DFT results

Within DFT-PBEsol, a bromine dopant on a sulfur site (site 2 of 6) in KP2BiS6 (P21, no. 4) (1/24 substitution) (remark: doubtful: it relaxed to a cell whose proportions differ from the given one's by over 8%) is found to have an energy of substitution of 0.73 eV.
The (11-20) facet of BaAg2 (P6/mmm, no. 191) (9.6 Å thin film) was studied in DFT-PBEsol, where its electron work function equals 3.03 eV.
Within r2SCAN+D3(BJ)-ATM, H substituting for O (next to 2 As and 1 Ru) in RuAsO4 (I41md) (1 in 16) is found to have an energy of substitution of 2.86 eV.
ordered CaZn0.75Cd0.25 (Fmmm, no. 69) was studied in DFT-PBEsol, where its V/N equals 24.4 Å3/atom.